Crystal, Space group, Case, Functional, Remark, Result
beta-nickel monoaluminide, -, Zr_Al defect, RPBE, not checked against measurements, relaxation volume 10.6 Å^3; slope of the defect formation energy versus biaxial strain in the (001) plane (tensile positive) -68 meV/%; formation energy change per unit tensile strain under [100] uniaxial stress -21 meV/%
silicon, -, "Co_Si defect, ground-state configuration in each charge state", HSEsol, -, "relaxation volume of the defect with charge 0 -4.6 Å^3; lowest (most negative or least positive) strain derivative of the formation energy among defect orientations, (001) biaxial tension, q = 0 -17 meV/%; max. slope of formation energy vs. (001) biaxial tensile strain across orientational variants of the defect, charge 0 141 meV/%; dE_f/dε for uniaxial stress ∥ [110] (ε > 0 in tension, q = 0, min. over orientations) -8 meV/%; strain derivative of the defect formation energy for uniaxial stress along [110] (tensile strain positive), charge state 0, maximum over defect orientations 66 meV/%"
monoclinic gallium(III) oxide, -, "Ca_Ga defect, ground-state configuration in each charge state", HSEsol, not checked against measurements, "charge-state -1 relaxation volume, Fermi level pinned to the valence band edge 12.2 Å^3; V_rel (q = -1, EF = CBM) 5.1 Å^3; sensitivity of the defect formation energy to biaxial tensile strain in the (001) plane, charge state -1, electron chemical potential at the VBM -222 meV/%; strain sensitivity of the charged-state formation energy at the VBM, q = -1, uniaxial tensile stress along [100], signed per unit tensile strain -48 meV/%"
gallium(III) nitride, -, "Ti_i defect, in the lowest-lying minimum on its diffusion path", HSE06, not checked against measurements, "charge-state +2 relaxation volume, Fermi level pinned to the valence band edge 14.4 Å^3; V_rel (q = +2, EF = CBM) 26.6 Å^3"
anatase TiO2, I41/amd, "Mn on Ti's site, in its lowest form at each charge", DD-r2SCAN, not checked against measurements, "charge-state -2 relaxation volume, Fermi level pinned to the valence band edge 7.1 Å^3; V_rel (q = -2, EF = CBM) 7.5 Å^3"
α-quartz silicon dioxide, P3221, "V_O-P_Si associate, ground-state configuration in each charge state", HSE06, depends on the cell's size; not checked against measurements, "charge-state -1 relaxation volume, Fermi level pinned to the valence band edge -12.8 Å^3; V_rel (q = -1, EF = CBM) -29.6 Å^3; sensitivity of the defect formation energy to biaxial tensile strain in the (001) plane, charge state -1, electron chemical potential at the VBM -29 meV/%; strain derivative of the defect formation energy for uniaxial stress along [100] (tensile strain positive), charge state -1, EF at the VBM, minimum over defect orientations -62 meV/%; formation energy change per unit tensile strain under [100] uniaxial stress, highest value over orientations, q = -1, EF at the valence band maximum 25 meV/%"
4H-SiC, P63mc, "Ag on Si's site, in its lowest form at each charge", r²SCAN, the spin is unsure; not checked against measurements, "charge-state -1 relaxation volume, Fermi level pinned to the valence band edge 9.2 Å^3; V_rel (q = -1, EF = CBM) 8.9 Å^3; sensitivity of the defect formation energy to biaxial tensile strain in the (001) plane, charge state -1, electron chemical potential at the VBM -135 meV/%; strain sensitivity of the charged-state formation energy at the VBM, q = -1, uniaxial tensile stress along [100], signed per unit tensile strain -54 meV/%"
gallium(III) arsenide, -, "V_As defect, ground-state configuration in each charge state", DD-r2SCAN, -, "charge-state +3 relaxation volume, Fermi level pinned to the valence band edge 24.9 Å^3; V_rel (q = +3, EF = CBM) 79.6 Å^3; sensitivity of the defect formation energy to biaxial tensile strain in the (001) plane, charge state +3, electron chemical potential at the VBM -133 meV/%; strain sensitivity of the charged-state formation energy at the VBM, q = +3, uniaxial tensile stress along [110], signed per unit tensile strain -65 meV/%"
monoclinic ZrO2, P21/c, "Cd on Zr's site, in its lowest form at each charge", DD-r2SCAN, not checked against measurements, "relaxation volume of the defect with charge 0 7.1 Å^3; rate of change of formation energy with (001) in-plane biaxial tensile strain at charge 0 -158 meV/%; slope of defect formation energy vs. axial tensile strain, uniaxial stress in the [100] direction, q = 0 -78 meV/%"
aluminum nitride, -, "Ge_Al defect, ground-state configuration in each charge state", r²SCAN, not checked against measurements, "charge-state +1 relaxation volume, Fermi level pinned to the valence band edge 0.8 Å^3; V_rel (q = +1, EF = CBM) 7.5 Å^3; sensitivity of the defect formation energy to biaxial tensile strain in the (001) plane, charge state +1, electron chemical potential at the VBM 98 meV/%; strain sensitivity of the charged-state formation energy at the VBM, q = +1, uniaxial tensile stress along [100], signed per unit tensile strain 35 meV/%"
theta-copper dialuminide, -, P_Cu defect, RPBE, not checked against measurements, relaxation volume 3.5 Å^3; slope of the defect formation energy versus biaxial strain in the (001) plane (tensile positive) 27 meV/%; formation energy change per unit tensile strain under [100] uniaxial stress 9 meV/%
C-type scandia, -, "Li_i defect, in the lowest-lying minimum on its diffusion path", PBEsol, a rival form or path lies close; not checked against measurements, "charge-state +1 relaxation volume, Fermi level pinned to the valence band edge 4.7 Å^3; V_rel (q = +1, EF = CBM) 5.7 Å^3"